Simulation summary

Au$_{5}$Ag$_{2}$In$_{6}$Sb$_{2}$ (#1), point defect Vac$_\text{Sb}^{×}$ (10-fold site), supercell of 30 atoms by DFT (PBEsol) -> D(E) averaged from about 0.4 eV below to about 0.4 eV above E$_{F}$ 0.369 states/eV per atom